Simulation summary

Calculations on the (010) surface of Ta2NbAsP2 in Amm2 (14.9 Å film) with HSE06 hybrid DFT yield a calculated energy gap of 0.0 eV. With optB88-vdW, we obtain for neutral interstitial oxygen (O_i) in Zn11NiMg in P-1, triclinic (26-atom host supercell, chemical potentials taken from the elemental phases) (remark: doubtful: it includes the strain energy of another functional's geometry) an E_f of -2.3 eV. With r2SCAN meta-GGA, we obtain for a (1 0 0)-oriented Pd2Co5 surface in C2/m, monoclinic (film 8.4 angstroms in thickness) a mean NN distance of 2.439 Å, a z_max − z_min of the slab's atomic positions of 7.303 Å and a closest atom–atom distance of 2.353 Å. With r2SCAN meta-GGA, we obtain for AlCu3Ca4 in Pmm2, orthorhombic an a of 4.200 Å, a b-axis lattice constant of 4.341 Å and a c-axis length of 10.90 Å.